First-principles data

Crystal; System; Theory; Remark; Core-level Ga 2p3/2 binding energy (from the vacuum level of the adsorbate-free surface, calibrated to one measured line) [eV]
bare (010)-oriented β-Ga2O3 surface; "surface Ga atom (bonded to 5 O; 1.8 Å below the adsorbate-free surface's top heavy atom) beside reacted SiH2I2 (split into SiH2 (on O) and 2 × I (on Ga)), coverage 0.73 per nm²"; HSE06 ΔSCF on r2SCAN+rVV10 geometries; "its lab check passed, but had no case like this; the surface is metastable, as it has a lower form; its calibration, in a metal, may not carry over; other products may be lower"; 1123.97